Computed values

PBEsol predicts that diffusion of the pair of substitutional S and a vacancy on Ti sites along the (011) twin boundary in C54 TiSi2 (with a the shortest axis and c the longest) (remark: not checked against measurements; the defect's lowest form includes an antisite, and might come apart) has a segregation energy relative to the same defect in bulk TiSi₂ (negative = favourable) of -0.50 eV.